First-principles data

Al4W2Sc (space group I4/mmm)
functional: r2SCAN
bulk resistivity times mean free path along the axis where the product is largest: 26.7 ×10⁻¹⁶ Ω m²

Ga9Pd2Yb3 (space group Immm)
functional: r2SCAN
bulk resistivity times mean free path along the axis where the product is largest: 25.1 ×10⁻¹⁶ Ω m²

VNb4Ge3 (space group I4/mcm)
functional: r2SCAN
bulk resistivity times mean free path along the axis where the product is largest: 36.2 ×10⁻¹⁶ Ω m²

CoCa2Ge2 (space group C2/m)
functional: r2SCAN
bulk resistivity times mean free path along the axis where the product is largest: 99.2 ×10⁻¹⁶ Ω m²